Computed values

formula  space group  theory  Ta–neighbour distance averaged over the 5 closest atoms [Å]
TiTaVNbO8  Pmm2  DFT (PBEsol)  1.945